Computed values

At the r2SCAN level, an In atom (bonded to 5 O and 1 H; to 5 O without the defect; 1.78 Å from the defect) at an O vacancy holding one H (charge +1; as H on metal; the missing O was bonded to 3 In and 1 Zn; nearest metals In at 1.8 Å, Zn at 2.0 Å, In at 2.2 Å, Ga at 3.5 Å and Zn at 3.7 Å) in amorphous 2:1:2 indium-gallium-zinc oxide (remark: such values missed their lab check, which had only other elements; a learned potential made the glass; includes a lasting rearrangement of the glass) shows a QCC C_Q for In-115 of -170 MHz and a quadrupolar asymmetry of 0.84.

At the HSE06 on r²SCAN geometries level, an In atom (bonded to 6 O at 2.07 to 2.40 Å) in amorphous 3:1:1 indium-gallium-zinc oxide (defect-free, quenched sample 8) (remark: such values missed their lab check, which had only other elements; a learned potential made the glass) shows a QCC C_Q for In-115 of 136 MHz.

At the LAK on r²SCAN geometries level, an In atom (bonded to 6 O; 3.95 Å from the defect) at an O vacancy holding one H (charge +1; as H on metal; the missing O was bonded to 3 In; nearest metals In at 2.1 Å, In at 2.2 Å, In at 2.5 Å, Zn at 3.1 Å and Zn at 3.1 Å) in amorphous oxide of In and Zn in the atomic ratio 2:1 (remark: such values missed their lab check, which had only other elements; a learned potential made the glass; the sign means little, as η is near 1) shows a QCC C_Q for In-115 of -161 MHz.

At the HSE06 on r²SCAN geometries level, an In atom (bonded to 5 O at 2.06 to 2.20 Å) (the higher in coupling of 2 such) in amorphous 3:2:1 indium-gallium-zinc oxide (defect-free, quenched sample 8) (remark: such values missed their lab check, which had only other elements; a learned potential made the glass) shows a QCC C_Q for In-115 of 301 MHz.